Simulation summary

Calculations on the etch step (*N)2(*NH)SiF + HF(g) → (*N)2SiF2···*NH2 (HF adding across the Si-N back bond (to *NH), with a neighbouring group of the surface as the proton's relay) on (0001) face of beta-Si3N4 carrying 6.0 OH and 6.0 NH groups per square nanometer (lateral cell size: 1.50 nm²) with transition-state theory on rev-vdW-DF2//r2SCAN+rVV10 (remark: r2SCAN+rVV10 missed its lab check on barriers; the surface is metastable, as it has a lower form) yield a log base 10 of the per-second reaction rate constant of the adsorbed species at 25 °C of -8.5, a log base 10 of the per-second reaction rate constant of the adsorbed species at 250 °C of 0.2 and a log base 10 of the per-second reaction rate constant of the adsorbed species at 600 °C of 4.8. With transition-state theory on rev-vdW-DF2//r2SCAN+rVV10, we obtain for the ligand transfer F* + HCOOH → HCOO* + HF, which hands HCOO to a top Zn atom (originally bonded to 5 F) on ZnF2 (110) (in-plane supercell area: 1.65 nm2) (remark: r2SCAN+rVV10 missed its lab check on barriers; the products lie above the transition state) a log10 of the kinetic constant in s⁻¹ for the adsorbed molecule passing over the barrier at 150 °C of 2.5, a log10 of the kinetic constant in s⁻¹ for the adsorbed molecule passing over the barrier at 250 °C of 4.3 and a log10 of the kinetic constant in s⁻¹ for the adsorbed molecule passing over the barrier at 350 °C of 5.5. With transition-state theory on HSE06-D3(BJ)//r2SCAN+rVV10 with a ωB97M-V cluster correction, we obtain for the etch step (*CH2)SiF3 + HF(g) + H2O(g) → *CH3 + H2O(g) + SiF4(g) (HF breaking the last Si-C back bond, with H2O as the proton's relay) on OH-terminated SiO2(101) (α-cristobalite, single silanols, 4.9 OH nm⁻²) (lateral cell size: 1.63 nm²) (remark: r2SCAN+rVV10 missed its lab check on barriers) a log base 10 of the per-second reaction rate constant of the adsorbed species at 25 °C of -18.7, a log base 10 of the per-second reaction rate constant of the adsorbed species at 250 °C of -5.3 and a log base 10 of the per-second reaction rate constant of the adsorbed species at 600 °C of 1.8. Calculations on the reaction O-H* + O-Zr(C5H5)(NMe2)2* → (O)2Zr(C5H5)(NMe2)* + HNMe2 (later ligand exchange; following O-H* + ZrCp(NMe2)3 → O-Zr(C5H5)(NMe2)2* + HNMe2; the grafted Zr is bonded to two O of the surface) on monoclinic HfO2(-111) with hydroxyl coverages of 2.3 OH/nm² (terminal) and 2.3 OH/nm² (bridging) (1.31 nm² simulation cell) with transition-state theory on HSE06-D3(BJ)//r2SCAN+rVV10 (remark: r2SCAN+rVV10 missed its lab check on barriers; a higher saddle may lie on the way; the products lie above the transition state) yield a log₁₀ of the first-order rate constant for barrier crossing at 100 °C, in s⁻¹ of -2.6, a log₁₀ of the first-order rate constant for barrier crossing at 200 °C, in s⁻¹ of 0.8, a log₁₀ of the first-order rate constant for barrier crossing at 300 °C, in s⁻¹ of 3.0 and a log₁₀ of the first-order rate constant for barrier crossing at 400 °C, in s⁻¹ of 4.5. Calculations on the reaction SiH3* → SiH2* + H* (decomposition of an adsorbed fragment; the group's H moves to a surface Ge atom that is three or more bonds from its site, and its Si atom bonds to a surface Ge atom that is two bonds from its site) at the two atoms of one dimer (Ge-SiH3 and Ge-H) on otherwise clean germanium(001)-2×1, strained by −3.0% in-plane (2.41 nm² simulation cell) with transition-state theory on RPBE//r2SCAN+rVV10 (remark: r2SCAN+rVV10 missed its lab check on barriers; a lower path may exist; a state with two lone dangling bonds may have a lower, spin-polarized form) yield a log₁₀ of the first-order rate constant for barrier crossing at 300 °C, in s⁻¹ of -1.9, a log₁₀ of the first-order rate constant for barrier crossing at 400 °C, in s⁻¹ of 0.2 and a log₁₀ of the first-order rate constant for barrier crossing at 500 °C, in s⁻¹ of 1.8. Calculations on the ligand transfer F* + SiBr(CH3)3 → Br* + SiF(CH3)3, which hands Br to a top Zn atom (originally bonded to 4 F and 1 O) on fluorinated wurtzite ZnO(10-10) with 11.9 F/nm² (in-plane supercell area: 1.34 nm2) with transition-state theory on HSE06-D3(BJ)//r2SCAN+rVV10 (remark: r2SCAN+rVV10 missed its lab check on barriers; the barrier may be largely the molecule's release from another site; the surface is metastable, as it has a lower form) yield a log10 of the kinetic constant in s⁻¹ for the adsorbed molecule passing over the barrier at 150 °C of 4.3, a log10 of the kinetic constant in s⁻¹ for the adsorbed molecule passing over the barrier at 250 °C of 5.9 and a log10 of the kinetic constant in s⁻¹ for the adsorbed molecule passing over the barrier at 350 °C of 6.9. Calculations on the reaction Si-H* + SiH3(NiPr2) → Si-NiPr2* + SiH4 (ligand's swap with surface hydrogen) on Si(100)-(2×1), with one H on each dimer atom (1.18 nm² cell) with transition-state theory on HSE06-D3(BJ)//r2SCAN+rVV10 (remark: not checked against measurements; a higher saddle may lie on the way) yield a base-10 log of the elementary-step rate constant, in s⁻¹, from the adsorbed initial state at 100 °C of -9.3, a base-10 log of the elementary-step rate constant, in s⁻¹, from the adsorbed initial state at 200 °C of -4.8, a base-10 log of the elementary-step rate constant, in s⁻¹, from the adsorbed initial state at 300 °C of -1.8 and a base-10 log of the elementary-step rate constant, in s⁻¹, from the adsorbed initial state at 400 °C of 0.3. With transition-state theory on rev-vdW-DF2//r2SCAN+rVV10, we obtain for the reaction H(g) + NH2* → NH* + H2(g) (abstraction by a radical) at a surface Si atom on otherwise H-covered 3C-SiC(001)-2×1 (co-adsorbed H on an adjacent Si, slab supercell with 1.52 nm² surface area per side) (remark: r2SCAN+rVV10 missed its lab check on barriers; an electron probably moves on adsorption; the surface has already gained unpaired spins) a log10[k(1100 °C)/s⁻¹], starting from the adsorbed state of 11.3, a log10[k(1350 °C)/s⁻¹], starting from the adsorbed state of 11.8 and a log10[k(1600 °C)/s⁻¹], starting from the adsorbed state of 12.1.